DFT results

With GGA-PBEsol, we obtain for Zr2Ta2MoC5 in Cm a density of states within about 0.4 eV of the Fermi energy of 0.303 states/eV per atom.
With r²SCAN, we obtain for Al_Zn in PdAgZnIn in F-43m (1 in every 8 substituted) a length of lattice vector a of 6.440 angstrom, a mean dopant–neighbour distance over the 8 closest atoms of 2.750 angstrom and a ΔV/V (per-atom volumes) of 0.257 %.